Simulation summary

m-hafnia, In replacing Hf, charge +1, spin 1, about C1 symmetry, nucleus: O with 2 Hf at 2.07 to 2.10 Å and 1 In at 2.08 Å, 2.77 Å from the atom with the most spin
functional: DD-PBE0 on HSE06 geometries
remark: a lower, rearranged state exists
¹⁷O hyperfine coupling (A_xx + A_yy + A_zz)/3: -6.57 MHz
electron–nuclear dipolar coupling constant T for ¹⁷O (A∥ = A_iso + 2T): -3.31 MHz
C_Q(¹⁷O): -2.85 MHz
atomic spin population (Voronoi partitioning): 0.073 electrons

sapphire (aluminum oxide), vacancy–Ge defect pair (V_O–Ge_Al), charge 0, spin 1/2, about C1 symmetry, nucleus: O with 3 Al at 1.82 to 1.93 Å and 1 Ge at 2.05 Å, 2.05 Å from the atom with the most spin
functional: r2SCAN on HSE06 geometries
remark: in a test radical the isotropic part was over 25% off the all-electron value
¹⁷O hyperfine coupling (A_xx + A_yy + A_zz)/3: -92.2 MHz
electron–nuclear dipolar coupling constant T for ¹⁷O (A∥ = A_iso + 2T): -12.1 MHz

α-quartz silica (P3_221), H–P defect pair (H_i–P_Si), charge +1, spin 1/2, about C1 symmetry, nucleus: O with 1 P at 1.55 Å and 1 Si at 1.69 Å, 1.55 Å from the atom with the most spin
functional: PBEsol on HSE06 geometries
remark: this charge is never the stable one
¹⁷O hyperfine coupling (A_xx + A_yy + A_zz)/3: -18.9 MHz
electron–nuclear dipolar coupling constant T for ¹⁷O (A∥ = A_iso + 2T): -19.7 MHz
C_Q(¹⁷O): -6.23 MHz
atomic spin population (Voronoi partitioning): 0.108 electrons

IGZO (P2/m), vacancy–Al defect pair (V_In–Al_Zn), Ga and Zn ordered in rows, charge -1, spin 1/2, on the In site with 6 O at a mean 2.19 Å, about Cs symmetry, nucleus: O with 1 Zn at 2.02 Å and 2 In at 2.22 to 2.23 Å, with the most spin
functional: HSE06
¹⁷O hyperfine coupling (A_xx + A_yy + A_zz)/3: -50.6 MHz
electron–nuclear dipolar coupling constant T for ¹⁷O (A∥ = A_iso + 2T): -133 MHz
C_Q(¹⁷O): -14.6 MHz
EFG asymmetry (V_xx − V_yy)/V_zz: 0.02
atomic spin population (Voronoi partitioning): 0.927 electrons
s-projected spin magnetization within the atom's PAW sphere: 0.013 electrons

ordered Hf0.5Zr0.5O2 (Pc), Fe replacing Hf, polar orthorhombic phase, Hf and Zr in alternate (001) planes, charge 0, spin 3, about C1 symmetry, nucleus: O with 1 Hf at 2.04 Å, 1 Fe at 2.07 Å and 1 Zr at 2.15 Å, 2.07 Å from the atom with the most spin
functional: DD-PBE0 on HSE06 geometries
remark: a lower, rearranged state exists
¹⁷O hyperfine coupling (A_xx + A_yy + A_zz)/3: -10.8 MHz
electron–nuclear dipolar coupling constant T for ¹⁷O (A∥ = A_iso + 2T): -2.46 MHz
C_Q(¹⁷O): -1.47 MHz
atomic spin population (Voronoi partitioning): 0.180 electrons

monoclinic zirconium dioxide, vacancy–C defect pair (V_O–C_O), charge +1, spin 1/2, on the O site with 4 Zr at a mean 2.21 Å and the O site with 3 Zr at a mean 2.09 Å, about C1 symmetry, nucleus: O with 3 Zr at 2.06 to 2.14 Å, 4.44 Å from the atom with the most spin
functional: PBEsol on HSE06 geometries
remark: this charge is never the stable one
¹⁷O hyperfine coupling (A_xx + A_yy + A_zz)/3: -9.13 MHz
electron–nuclear dipolar coupling constant T for ¹⁷O (A∥ = A_iso + 2T): -3.22 MHz
C_Q(¹⁷O): -0.85 MHz
atomic spin population (Voronoi partitioning): 0.020 electrons